Simulation summary

r²SCAN predicts that strontium selenate in Cmce, orthorhombic has a calculated energy band gap of 4.6 eV. r²SCAN gives Ti10CoSnSb4 in I422 a Co–Sn nearest-neighbor distance of 2.62 Å, a distance between nearest titanium atoms of 2.62 Å, a Ti–Co nearest-neighbor distance of 2.72 Å and a Ti–Sb nearest-neighbor distance of 2.75 Å. r2SCAN+U+rVV10 shifted to the HSE06 gap gives Cl8Fe3Li in C2/m, monoclinic a static refractive index n(0) of 1.98, an optical permittivity ε_opt of 3.91, a refractive index n (λ = 589 nm) of 2.02, an optical birefringence (λ → ∞) of 0.123, a birefringence value (Δn) at λ = 589 nm of 0.221 and a direct absorption edge (α = 1 μm⁻¹) of 1.77 eV. r²SCAN gives ScY5Zn6 in Cmmm, orthorhombic an ω_p of 3.67 eV, an rms electron group velocity at E_F of 3.57 ×10⁵ m/s, a product of electrical resistivity ρ and carrier mean free path λ of 14.2 ×10⁻¹⁶ Ω m², a min. plasma freq. of 3.35 eV, a ħω_p (max) of 3.92 eV and a best-axis ρλ of 13.1 ×10⁻¹⁶ Ω m². r²SCAN predicts that Al3Cu2 in P-3m1, trigonal has an ε_1 at 633 nm of 0.59 and an imaginary part of the dielectric constant at a wavelength of 633 nm of 26. r2SCAN+rVV10 predicts that C17H11N2O4Re in P-1, triclinic has an avg. Bader charge (N) of -1.35 e, an avg. Bader charge (H) of 0.08 e, an avg. Bader charge (Re) of 1.63 e, an avg. Bader charge (C) of 0.30 e and an avg. Bader charge (O) of -1.22 e. HSE gives C4H20Cl4CoN2O4 in P-1, triclinic a calculated minimum direct band gap of 4.91 eV. r²SCAN predicts that Ta2RhCu in P4mm has an electric field gradient (EFG) V_zz at rhodium nuclei of -8.86 ×10²¹ V/m², an asymmetry parameter of the electric field gradient at Rh of 0.00, an electric field gradient (EFG) V_zz at copper nuclei of -0.75 ×10²¹ V/m², an asymmetry parameter of the electric field gradient at Cu of 0.00, an unsigned quadrupole coupling constant (QCC) of Cu of 3.97 MHz and a highest Cu NQR frequency of 1.99 MHz.